First-principles data

one-shot HSE06 on r²SCAN+rVV10 orbitals and geometries predicts that an unsupported 6-cation-layer ZrO2 (-111) slab cleaved from the monoclinic P21/c phase (with 2 H2O taken up on each face, doped with 1 Ti for Zr per 44 Å² cell, dopants in the outermost cation layer) (remark: not checked against measurements) has an energy of solution of rutile TiO2 with formation of monoclinic ZrO2 of 0.247 eV per Ti.
PBEsol on r²SCAN+rVV10 geometries predicts that a free-standing (110) film of 6 cation layers cut from rutile (P42/mnm) SnO2 (2×1 cell, bare, doped with 1 Ti for Sn per 43 Å² cell, dopants in the middle layers) (remark: not checked against measurements) has a solution energy (taking up rutile TiO2 and giving off rutile SnO2) of 0.324 eV per Ti and an absolute difference in vacuum-level step between the doped and undoped films of 0.11 eV.
r²SCAN on r²SCAN+rVV10 geometries predicts that an unsupported 6-cation-layer Hf0.5Zr0.5O2 (001) slab cleaved from the monoclinic P21/c phase (Hf and Zr in alternate planes, 2×1 cell, bare, doped with 1 Ti for Hf per 53 Å² cell, dopants in the second cation layer at the face with the lower vacuum level before doping) (remark: not checked against measurements) has an energy of solution of rutile TiO2 with formation of monoclinic HfO2 of 0.137 eV per Ti and a change in the vacuum-level step ΔE_vac due to doping (high-E_vac minus low-E_vac surface, labeled before doping) of 0.00 eV.